DFT results

HSE predicts that monoclinic K2CaTiSe4 (P2/m, monoclinic) has a calculated E_g of 0.97 eV.
vdW-DF-cx predicts that hexagonal LaCuPb (P63mc, hexagonal) (ε_biax = -0.75% in the (10-10) plane) has a calculated E_g of 0.00 eV.
MGGAC predicts that monoclinic Cd5Al2 (C2/c, monoclinic) has a calculated E_g of 0.00 eV.
GGA-PBEsol predicts that Mn3Si4 (I4/mmm) (spins ferromagnetic) has a calculated E_g of 0.00 eV.
HISS gives rhombohedral SrCa3Pt2Pd (R-3m, rhombohedral) (R-3m chemical order, 25% hetero-pairs) a calculated E_g of 0.00 eV.
rVV10+SOC gives cubic NiO2 (Fm-3m, cubic) a calculated E_g of 0.00 eV.
HSE gives SrLaRu2Ge2 (P4mm) (+2.25% shear strain between [100] and [001]) a calculated E_g of 0.00 eV.
HSE predicts that cubic K3SF (Pm-3m, cubic) has a calculated E_g of 3.41 eV.
BEEF-vdW gives trigonal InGa3B4Se8 (P3m1, trigonal) (remark: doubtful: the gap is so narrow that the bands may be crossed or inverted) a calculated E_g of 0.13 eV.
HSE predicts that trigonal Zn3PrBi2 (P-3m1, trigonal) has a calculated E_g of 0.00 eV.
HSE12 predicts that cubic HBr (Fm-3m, cubic) (external pressure of 1.5 GPa) has a calculated E_g of 0.00 eV.
r²SCAN predicts that rhombohedral Mg3Hg5S8 (R3m, rhombohedral) has a calculated E_g of 0.66 eV.
HSE predicts that trigonal CsGaCdCl6 (P312, trigonal) has a calculated E_g of 5.03 eV.
r²SCAN0 predicts that monoclinic In2HfBr2I4 (C2/m, monoclinic) has a calculated E_g of 3.71 eV.
HSE predicts that tetragonal NaMg4PAs2 (P4/mmm, tetragonal) has a calculated E_g of 1.38 eV.
r²SCAN+SOC predicts that hexagonal YZn2Al (P63/mmc, hexagonal) has a calculated E_g of 0.00 eV.
r²SCAN predicts that monoclinic Bi2YInO6 (Pc, monoclinic) (ε_biax = +2.4% in the (001) plane) has a calculated E_g of 3.41 eV.
HSEsol predicts that SrTaH7 (P21/m) (at 12 GPa) has a calculated E_g of 1.61 eV.
LAK predicts that monoclinic SrGaTaS5 (C2/c, monoclinic) has a calculated E_g of 0.73 eV.
GGA-PBEsol gives SrCoZnGa2 (P4/mmm) a calculated E_g of 0.00 eV.
HSEsol predicts that orthorhombic ZrPdSi (Pnma, orthorhombic) has a calculated E_g of 0.00 eV.
PBE0 predicts that α-SrSiO3 (C2/c) (-1.5% biaxial strain in the (010) plane) has a calculated E_g of 7.20 eV.
GW (G0W0@r²SCAN) gives monoclinic Sr2LaNbO6 (C2/m, monoclinic) a calculated E_g of 4.81 eV.
rev-vdW-DF2 gives TaMo2Se6 (Cm) (-1.6% biaxial strain in the (001) plane) a calculated E_g of 0.00 eV.